Compound; System; Method; Remark; log10[k(250 °C)/s⁻¹] for the adsorbed precursor state reacting
methylated amorphous SiO₂ with 2.8 × 10¹⁴ Si-CH₃/cm² and 1.4 × 10¹⁴ OH/cm² (SiOCH model); reaction benzaldehyde → C7H6O(CH3)* (in which the surface's Si-C bond parts, with what it took from the surface in brackets), supercell area 1.45 nm², p_gas = 10 Pa; transition-state theory on rev-vdW-DF2//r2SCAN+rVV10; "this method missed its lab check on sticking probabilities; a lower, reacted state exists; one patch of a glass that a learned potential made; the slab may have a lower form; with estimated vibrations"; -15.2